Calculated properties

At the r2SCAN+D3(BJ) level, Cl₃FRb₂V (Immm) (ε_[001] = +0.8%, uniaxial) (remark: not the ground state) shows a magnetic moment per atom of 0.4 μB/atom.

At the GGA-PBEsol level, V₂W (I4/mmm) shows a density of electronic states g(E) within roughly 0.2 eV on either side of the Fermi level of 1.140 states/eV per atom, a mean magnitude of the group velocity on the Fermi surface of 4.313 10⁵ m/s, a direction-averaged Drude plasma frequency of 7.291 eV, an in-plane Drude plasma frequency of 7.583 eV, an ω_p ∥ c of 6.668 eV and a direction-averaged ρλ of 4.902 10⁻¹⁶ Ω m².

According to GGA-PBEsol, trichromium silicide (Cr₃Si) (Fm3̄m) (ε_[001] = +0.8%, uniaxial) has a lowest zone-centre optic mode frequency (negative when imaginary) of 182.7 cm^-1.

At the WC level, Ba2SrCaS4 (Cmmm) (remark: doubtful: it includes the strain energy of another functional's geometry) shows a heat of formation of -2.1 eV/atom.

At the HSE level, AlMg₂Sc (P4/mmm) shows an elastic constant C44 of 54.32 GPa.

At the Buckingham (force field) level, anatase (titanium dioxide) (shear strain of +1.5% between the [001] and [100] directions) shows a strain energy of 0.201 meV per atom and a shear stress τ of 0.381 GPa.

At the OFR2 level, Au₂SSe₃SiSr (P1) shows a calculated band gap of 1.0 eV.

According to GGA-PBEsol, Li₂PbSb₂Sr (P3̄m1) (remark: doubtful) has a total (electronic + ionic) dielectric constant of 60.

At the LAK level, Mg3ZnCd (Imm2) (at 2 GPa) shows a calculated band gap of 0.0 eV.

At the GGA-PBEsol level, In₂PTe (P4/mmm) shows an incompressibility of 63 GPa.

According to GW (G0W0 from PBEsol), ordered ZnS₀.₅Se₀.₅ (P4̄m2) has a calculated smallest direct gap of 2.646 eV.

According to HSE, F₆HgRb₂ (Fm3̄m) has a cell volume per atom of 19 Å³/atom.

According to HSE, Ga₂MgSi₂ (I4/mmm) has a heat of formation of 0.2 eV/atom.

According to DFT-LDA, lithium zinc antimonide (LiZnSb) (F4̄3m) has a cell volume per atom of 20 Å³/atom.

According to r²SCAN, Ta4W4TiRu (P-1) has a longitudinal wave velocity of the polycrystalline aggregate of 4.766 km s⁻¹, a transverse wave speed c_T in a polycrystalline solid of 2.381 km s⁻¹ and a Debye temperature Θ_D from the average sound velocity of 313.0 K.

According to GGA-PBEsol, Pb₇Sn₃ (C2/m) (-1% isotropic strain within the (001) plane) has a lowest zone-centre optic mode frequency (negative when imaginary) of 24.54 cm^-1.